Calculated properties

rhombohedral Ru₄GeSi₃ in R3, (112̄0) in-plane biaxial strain of +3.6% by r2SCAN meta-GGA => lowest optical phonon frequency at Γ (imaginary shown as negative) 139.8 cm-1
rhombohedral MgSiN₂ in R3m by DFT-LDA => lowest optical phonon frequency at Γ (imaginary shown as negative) 205.1 cm-1
NbW2 in I4/mmm by DFT (PBE) => lowest optical phonon frequency at Γ (imaginary shown as negative) 154.0 cm-1
rhombohedral InGaPAs in R3m by GFN1-xTB (tight binding) => lowest optical phonon frequency at Γ (imaginary shown as negative) 37.42 cm-1
rock-salt SnSb in Fm-3m, +1% biaxial strain in the (001) plane by DFT (PBEsol) => lowest optical phonon frequency at Γ (imaginary shown as negative) 70.64 cm-1
monoclinic Sb₄GaVO₁₀ in Cm by PET-OMat-S (machine-learned potential) => lowest optical phonon frequency at Γ (imaginary shown as negative) 41.56 cm-1
wurtzite AlAs, (0001) in-plane biaxial strain of +2% by PBE+D3(BJ) => lowest optical phonon frequency at Γ (imaginary shown as negative) 68.13 cm-1
Cd2ZnS3 in P3m1 by DFT (PBEsol) => lowest optical phonon frequency at Γ (imaginary shown as negative) 35.66 cm-1
trigonal Ga₃AlAs₄ in P3m1, ε_[0001] = +0.75%, uniaxial by MACE-MPA-0+D3(BJ) (machine-learned potential) => lowest optical phonon frequency at Γ (imaginary shown as negative) 50.18 cm-1
rhombohedral CaTiO₃ in R3̄ by r2SCAN meta-GGA => lowest optical phonon frequency at Γ (imaginary shown as negative) 190.1 cm-1, ⟨ε∞⟩ 4.358, orientationally averaged refractive index in the long-wavelength limit 2.087, birefringence Δn (ne − no) -0.225 [experiment: CaTiO3 (Pnma): electronic permittivity 6 (from n squared); CaTiO3 (perovskite, Pnma): refractive index 2.38 (at 589 nm, single value), size of the birefringence 0.017 (at 589 nm)]
monoclinic PdNi₃Ge₂Si₂ in Pm by MACE-MPA-0 (machine-learned potential) => lowest optical phonon frequency at Γ (imaginary shown as negative) 103.9 cm-1
trigonal Cd₂SeTe in P3m1, (0001) in-plane biaxial strain of -0.8% by PBE+D3 => lowest optical phonon frequency at Γ (imaginary shown as negative) 17.83 cm-1